Computed values

We ran r2SCAN on TiPdIn(10-10) surface [P63/mmc] (film thickness 16.0 Å) and found that its theoretical band gap is 0.00 eV.

When a Cu_i[0] center in ZnIn2GeO6 [R3] (periodic cell with 40 atoms) is calculated with HSE06, the theoretical widest gap near the Fermi level is 1.838 eV and the theoretical gap between filled and empty levels is 0.000 eV.

When Hf2NbSb [P4/mmm] is calculated with AM05, the density of states within about 0.4 eV of the Fermi level is 0.692 states/eV per atom.

When InGaNSb(100) surface [Pmn21] (film thickness 7.6 Å) is calculated with r2SCAN, the mean distance to the nearest neighbour is 2.127 Å, the distance between the film's outermost nuclei is 7.186 Å and the shortest distance between two atoms is 1.843 Å.